Calculated properties

Task: estimate the r2SCAN + one-dimensional multiphonon theory with HSE06 coupling result for P_Si in low quartz (SiO2) (μ_tot(q = 0) = 1 μB, μ_tot(q = -1) = 0 μB, q = -1 in a metastable atomic configuration) (remark: one charge is never the lowest (negative U); other routes probably dominate; such values missed their lab check badly, and real capture can be far faster).
Answer: direct multiphonon capture cross-section at 300 K (hole capture at charge -1) 3.3e-24 cm²

Q: What does RPBE//rev-vdW-DF2 give for cyclo[CCH2CH2CHCHCHCH2CH]* → cyclo[CCH2CHCHCHCHCH2CH]* + H* on Al-terminated θ-CuAl2(001)?
A: The activation barrier from the adsorbed reactant is 1.34 eV.

Task: estimate the B2GP-PLYP-D3(BJ)//ωB97X-D3(BJ) result for the gas-phase dissociative electron attachment e⁻ + TiMeF → TiF⁻ + CH3 (remark: not checked against measurements).
Answer: thermochemical threshold energy at 0 K 1.80 eV

Task: estimate the r2SCAN+rVV10 result for a free-standing (111) film of 3 cation layers cut from polar orthorhombic (Pca21) HfO2 (polar axis c, bare) (remark: this method missed its lab check).
Answer: change from the bulk in the spacing between cation layers 1 and 2 (counted from the polarization's positive face) -0.1 % and change from the bulk in the spacing between cation layers 2 and 3 (counted from the polarization's positive face) 0.1 %

Task: estimate the rev-vdW-DF2 result for a stack of two oppositely oriented ZrSe2 monolayers halfway between the AbC AcB and AbC BaC arrangements (stacking order: bottom → top, anions: uppercase) (remark: not checked against measurements; sensitive to the choice of valence shells).
Answer: energy relative to AbC AcB stacking 13.12 meV per unit cell and interlayer spacing between the facing atomic planes 3.150 Å

Task: estimate the PW6B95-D3(BJ)//ωB97X-D3(BJ) result for the gas-phase abstraction WOF4 + H → WOF3 + HF (remark: the same calculation in ωB97M-V missed its lab check on transition metals' reaction enthalpies; strong spin-orbit coupling is left out).
Answer: reaction enthalpy at 298 K -27.0 kJ/mol

Q: What does PBEsol ΔSCF on r2SCAN+rVV10 geometries give for a surface Mo atom (bonded to 10 Mo, and to S of the adsorbate; level with the adsorbate-free surface's top heavy atom; one of 2 alike) beside reacted BuSH (split into C4H9S (on Mo) and H (on Mo)) on pristine Mo(110) (adsorbed at a surface density of 0.89 × 10¹⁴ per cm²) (remark: its lab check passed, but had no case like this; other products may be lower)?
A: The core-level Mo 3d5/2 binding energy (from the Fermi level, calibrated to one measured line) is 227.70 eV and the core-level Mo 3d5/2 binding-energy shift (relative to the substrate's own line) is -0.19 eV.

Task: estimate the harmonic transition-state theory on rev-vdW-DF2 result for the loss of one H atom from adsorbed PH3 to the Ni/Si-terminated NiSi(111) surface, leaving PH2* and H* (remark: this method missed its lab check on barriers).
Answer: log10 of the forward rate constant in s⁻¹ (200 °C) 9.8, log10 of the forward rate constant in s⁻¹ (300 °C) 10.3, log10 of the forward rate constant in s⁻¹ (400 °C) 10.6, log10 of the backward rate constant in s⁻¹ (300 °C, per site at unit coverages) 2.9 and log10 of the reaction probability per collision from the gas (300 °C) -0.1

Q: What does B2GP-PLYP-D3(BJ)//ωB97X-D3(BJ) give for the gas-phase electron-impact dissociative ionization IrFCl2 + e⁻ → Cl⁺ + IrFCl + 2e⁻ (remark: not checked against measurements)?
A: The thermochemical threshold energy at 0 K is 15.39 eV.

Q: What does r2SCAN give for a Ga atom (bonded to 4 O; 2.34 Å from the defect) at interstitial H (charge +1; as a hydroxyl; nearest metals Ga at 2.3 Å, Ga at 2.5 Å, In at 3.2 Å, Ga at 3.4 Å and In at 3.5 Å) in amorphous InGaZnO4 generated with a cooling rate of 270 K/ps (remark: such values missed their lab check; a learned potential made the glass; includes a lasting rearrangement of the glass)?
A: The quadrupole coupling C_Q of ⁷¹Ga is 16.1 MHz and the field-gradient asymmetry η is 0.51.

Q: What does CCSD(T)//ωB97X-D3(BJ) give for gaseous Mo(CO)2(NO) (name: dicarbonyl(nitrosyl)molybdenum) (remark: not checked against measurements; spin-contaminated; lacks the spin-orbit correction)?
A: The vertical electron affinity is 1.43 eV.

Q: What does PBEsol ΔSCF on r2SCAN+rVV10 geometries give for a C atom (bonded to 3 H and C; 2.4 Å above the adsorbate-free surface's top heavy atom) of intact adsorbed C2H6 on Ru(0001), with a quarter layer of O in hcp hollows (2×2) (coverage 0.99 per nm²)?
A: The core-level C 1s binding energy (from the Fermi level, calibrated to one measured line) is 284.29 eV.